compound  space group  case  method  ΔEf [eV/atom]  measured
K2Fe4O7 (potassium iron oxide)  P-31m, No. 162  -  r²SCAN+U  -1.77  -
Ba4Sn2Bi5  I4/mmm  -  r²SCAN+rVV10  -0.57  -
Th5SiS4  Immm, No. 71  -  DFT-r2SCAN  -1.80  -
Na2Ga2GeS6  Fdd2  -  DFT-r2SCAN  -0.97  -
SrC4O4  I4/mcm, No. 140  -  DFT-r2SCAN  -1.26  -
Ir2ZrSi (iridium zirconium silicide)  Cmcm, No. 63  -  DFT-r2SCAN  -1.01  -
ErCrO4  I41/a  -  r²SCAN+U  -2.81  -
CsMgP  P4/nmm  -  HSEsol  -0.73  -
Lu5Ni2Sn  I4/mcm  no spin  DFT-r2SCAN  -0.47  -
Tc3P (technetium phosphide)  I-42m, No. 121  -  DFT-r2SCAN  -0.38  -
La4As3Se  Cmmm, No. 65  -  DFT-r2SCAN  -1.99  -
Zr2O  P-3m1  -  DFT-r2SCAN  -1.91  -
TaRhP  Pnma  -  DFT-PBEsol  -0.89  -
WMo2MnB4  Amm2  -  DFT-r2SCAN  -0.46  -
Ni-Ru compound NiRu3  P6_3/mmc, No. 194  -  DFT-r2SCAN  0.12  -
Ga3PSe3  Pmn21  -  r²SCAN+rVV10  -0.64  -
Ca2LaRuO6 (calcium lanthanum ruthenium oxide)  Pc, No. 7  -  DFT-r2SCAN  -2.72  -
Mn3Ni7Ge2 (manganese nickel germanide)  I4/mmm, No. 139  -  DFT-r2SCAN  -0.26  -
Sc3HfN4 (scandium hafnium nitride)  Cmmm, No. 65  -  DFT-r2SCAN  -2.19  -
ZnTiNb2O8 (zinc titanium niobium oxide)  P2, No. 3  -  DFT-r2SCAN  -2.80  -
Pd2CrSe4 (palladium chromium selenide)  C2/m, No. 12  -  DFT-r2SCAN  -0.43  -
Sc-Sn compound ScSn2  Cmcm, No. 63  -  DFT-r2SCAN  -0.47  -
ErScB2O6  R-3, No. 148  -  DFT-r2SCAN  -3.33  -
SrCu2O2 (strontium copper oxide)  I4_1/amd, No. 141  -  HSEsol  -1.49  -
FeCo6  R-3  -  r²SCAN+rVV10  0.00  -
NiRuSe4 (nickel ruthenium selenide)  P2_1/c, No. 14  -  DFT-r2SCAN  -0.42  -
AgSbTe2  P4/mmm, No. 123  -  r²SCAN+rVV10  -0.04  AgSbTe2 (Fm-3m): formation enthalpy -44.5 kJ/mol, or -0.115 eV/atom (298 K, EMF)
Li4Ba3As4 (lithium barium arsenide)  Immm, No. 71  -  r²SCAN+rVV10  -1.13  -
CoRu3  P-6m2  -  DFT-r2SCAN  0.11  -
PaVO5  Pbcm  -  r²SCAN+rVV10  -3.22  -
Y3InO6 (yttrium indium oxide)  Ia-3, No. 206  -  HSEsol  -3.26  -
LaSbTe  P4/nmm, No. 129  -  r²SCAN+rVV10  -1.49  -